{"formula": "amorphous InGaZnO4", "case": "Zn atom (bonded to 4 O; 3.79 Å from the defect) at an O vacancy holding one H (charge +1; as H on metal; the missing O was bonded to 2 Ga and 1 Zn; nearest metals Ga at 1.8 Å, Zn at 1.8 Å, Ga at 2.9 Å, Zn at 3.8 Å and Ga at 3.9 Å)", "xc": "LAK on r2SCAN geometries", "remark": "such values missed their lab check; a learned potential made the glass", "⁶⁷Zn C_Q [MHz]": -30.4}